DFT results

- tetragonal Mn2FePtPd2 [P4mm, no. 99], uniaxial [110] strain of +3%: r2SCAN+rVV10 (remark: not the ground state) magnetic moment 2.13 μ_B/atom
- CdSr2MnO5 [Immm]: LAK (remark: not the ground state) magnetic moment 0.33 μ_B/atom